Compound, System, Functional, Remark, Result
amorphous SiO2 with 4.1 Si-CH3 per nm², "C atom (in a molecule with no bond to the surface; bonded to 3 H and C; one of 4 alike) of intact adsorbed SiH2(NEt2)2, coverage 0.69 per nm²", r2SCAN+rVV10, "one small patch, and a learned potential made the glass", C–H bond length 1.09 Å; C-C bond distance 1.52 Å; perpendicular height above the outermost heavy atom of the adsorbate-free substrate 0.9 Å
"hydroxylated monoclinic HfO2(-111), with 2.3 terminal OH and 2.3 bridging OH per nm²", "C atom (in C7H12HfNO; bonded to H, 2 C and Hf; one of 5 alike) of the adsorbed product of the step O-Hf(C5H5)(NMe2)2* + H2O → O-Hf(C5H5)(NMe2)(OH)* + HNMe2 (earlier: HfCp(NMe2)3 binds at O-H and loses NMe2 as HNMe2), coverage 0.76 per nm²", r2SCAN+rVV10, the product may have lower forms, C–H bond length 1.08 Å; shortest C–C bond length 1.41 Å; d_max(C–C) 1.42 Å; C–Hf bond length 2.56 Å; perpendicular height above the outermost heavy atom of the adsorbate-free substrate 3.4 Å
Mo(110) surface with a 1/2 ML (2×1) oxygen overlayer in threefold sites, "C atom (in C6H6, which has no bond to the surface; bonded to H and 2 C; one of 6 alike) of reacted Mo(C6H6)2 (split into C6H6Mo (on Mo and O) and C6H6 (with no bond to the surface)), areal coverage of 0.89 per square nanometer", r2SCAN+rVV10, other products may be lower, C–H bond length 1.09 Å; C-C bond distance 1.39 Å; perpendicular height above the outermost heavy atom of the adsorbate-free substrate 2.3 Å
"bare Si(100), with buckled dimers (p(2×2))", "C atom (in C3H9Si; bonded to 3 H and Si; one of 3 alike) of reacted SiMe3(OH) (split into C3H9Si (on Si) and OH (on Si)), coverage 0.85 per nm²", r2SCAN+rVV10, other products may be lower, C–H bond length 1.09 Å; C–Si bond length 1.87 Å; perpendicular height above the outermost heavy atom of the adsorbate-free substrate 2.8 Å
clean Ru(0001) surface, "C atom (bonded to H and 2 C; one of 2 alike) of intact adsorbed MgCp2, areal coverage of 0.99 per square nanometer", r2SCAN+rVV10, "partly dissociated, with a bond stretched by over 18%", C–H bond length 1.08 Å; shortest C–C bond length 1.40 Å; d_max(C–C) 1.42 Å; perpendicular height above the outermost heavy atom of the adsorbate-free substrate 3.3 Å
bare β-Si3N4(0001), "C atom (in C2H5O; bonded to 3 H and C) of reacted EtOH (split into C2H5O (on Si) and H (on N)), coverage 0.67 per nm²", r2SCAN+rVV10, "the surface is metastable, as it has a lower form; other products may be lower", C–H bond length 1.09 Å; C-C bond distance 1.51 Å; perpendicular height above the outermost heavy atom of the adsorbate-free substrate 3.2 Å
bare W(110), "C atom (bonded to H, 2 C and Ru, and to W of the surface; one of 2 alike) of intact adsorbed Ru(EtCp)2, coverage 0.88 per nm²", r2SCAN+rVV10, "partly dissociated, with a bond stretched by over 18%", C–H bond length 1.09 Å; shortest C–C bond length 1.47 Å; d_max(C–C) 1.53 Å; C–Ru bond length 2.27 Å; C–W bond length to the surface 2.41 Å; perpendicular height above the outermost heavy atom of the adsorbate-free substrate 2.5 Å
amorphous Al2O3 with 7.2 OH per nm², "C atom (bonded to 3 H and In; one of 3 alike) of intact adsorbed InMe3, coverage 0.90 per nm²", r2SCAN+rVV10, "one small patch, and a learned potential made the glass; the surface is metastable, as it has a lower form; at best metastable, as a reacted form is lower; a bond of the surface opens", C–H bond length 1.09 Å; C–In bond length 2.19 Å; perpendicular height above the outermost heavy atom of the adsorbate-free substrate 0.5 Å